Computed values

[DFT-r2SCAN] crystalline MoV on amorphous HfO2 with 2 O/nm² between them (remark: a learned potential made the glass): work function of the parted electrode = 4.806 eV, unrelaxed work of separation = 2.901 J/m²
[DFT-r2SCAN] a-HfO2/crystalline Pt3Ta interface (remark: a learned potential made the glass): work function of the parted electrode = 4.803 eV, unrelaxed work of separation = 3.288 J/m²
[DFT-r2SCAN] a-Al2O3/largely disordered Mg3Hf interface, interfacial oxygen 7 nm⁻² (remark: a learned potential made the glass): work function of the parted electrode = 3.345 eV
[DFT-r2SCAN] crystalline Nb3Ag on amorphous HfO2 with 4.5 O/nm² between them (remark: a learned potential made the glass): work function of the parted electrode = 4.741 eV, unrelaxed work of separation = 2.558 J/m²
[DFT-r2SCAN] a-Al2O3/largely disordered NbNi interface, interfacial oxygen 4.5 nm⁻² (remark: a learned potential made the glass): work function of the parted electrode = 4.255 eV
[DFT-r2SCAN] Lu3Pt on amorphous Al2O3 (remark: a learned potential made the glass): work function of the parted electrode = 3.043 eV, unrelaxed work of separation = 3.643 J/m²
[DFT-r2SCAN] crystalline NbTiC2 on amorphous HfO2 with 2 O/nm² between them (remark: a learned potential made the glass): work function of the parted electrode = 5.742 eV, unrelaxed work of separation = 3.673 J/m²
[DFT-r2SCAN] a-HfSiO4/crystalline Ni interface (remark: a learned potential made the glass): work function of the parted electrode = 4.822 eV, unrelaxed work of separation = 0.871 J/m²